1. monoclinic Hf₃ZrN in Cm, #8: r2SCAN, with independent particles extinction coefficient k of the film at 365 nm 2.58, refractive index n of the film at 365 nm 2.05
2. hexagonal Nb₄GaC₂ in P6₃/mmc, #194: r2SCAN, with independent particles extinction coefficient k of the film at 365 nm 2.60, refractive index n of the film at 365 nm 2.94
3. Sr2W2N5 in C2/m: r2SCAN with the gap of HSE06, with independent particles extinction coefficient k of the film at 365 nm 0.58, refractive index n of the film at 365 nm 2.75
4. cubic NpNi₄Pt in F4̄3m, #216: r2SCAN, with independent particles extinction coefficient k of the film at 365 nm 2.54, refractive index n of the film at 365 nm 2.35
5. hexagonal Ni₇B₃ in P6₃mc, #186: r2SCAN, with independent particles extinction coefficient k of the film at 365 nm 2.25, refractive index n of the film at 365 nm 2.20
6. hexagonal HfTe in P6̄m2, #187: r2SCAN, with independent particles extinction coefficient k of the film at 365 nm 2.01, refractive index n of the film at 365 nm 2.75
7. tetragonal Sc₂Mg₃Ag₃ in P4/mmm, #123: r2SCAN, with independent particles extinction coefficient k of the film at 365 nm 2.34, refractive index n of the film at 365 nm 1.67
8. BiMn2O2(PO4) in Pnma: r2SCAN+U with the gap of HSE06, with independent particles extinction coefficient k of the film at 365 nm 0.00, refractive index n of the film at 365 nm 2.04
9. orthorhombic NbSe₅ in Cmcm, #63: r2SCAN, with independent particles extinction coefficient k of the film at 365 nm 1.41, refractive index n of the film at 365 nm 3.01
10. cubic Sc₃SiC in Pm3̄m, #221: r2SCAN, with independent particles extinction coefficient k of the film at 365 nm 2.59, refractive index n of the film at 365 nm 3.36
11. Zr2NiRu in Fm-3m: r2SCAN, with independent particles extinction coefficient k of the film at 365 nm 2.91, refractive index n of the film at 365 nm 3.33
12. fingerite (Cu₁₁V₆O₂₆): r2SCAN+U with the gap of HSE06, with independent particles extinction coefficient k of the film at 365 nm 0.13, refractive index n of the film at 365 nm 2.62